First-principles data

FrCs3At4 in Im-3m, #229
functional: PBEsol
CBM effective mass: 0.21 m_0

Fr2LiTl3Cl6 in Amm2, #38
functional: r2SCAN+rVV10
CBM effective mass: 0.64 m_0

NaHHfF6 in P1
functional: PBEsol
CBM effective mass: 0.61 m_0

Ca2BiNbO6 in R-3
functional: HLE17
CBM effective mass: 0.73 m_0